Computed values

| crystal | space group | system | method | result |
|---|---|---|---|---|
| Ga8PAs7 | R3 | Si substituting for Ga (site 2 of 4), 1 in 16 | DFT (r2SCAN) | cell parameter a 9.812 Å; c lattice constant 11.96 Å; mean distance between the dopant and its 4 nearest neighbours 2.454 Å; relative change in volume per atom 0.023 % |
| rhombohedral NiCu2Al2 | R3m, No. 160 | Sn dopant on an Al site (next to 6 Al and 6 Cu), 1 out of 14 | DFT (r2SCAN) | cell parameter a 2.709 Å; c lattice constant 30.31 Å; mean distance between the dopant and its 12 nearest neighbours 2.725 Å; relative change in volume per atom 2.186 % |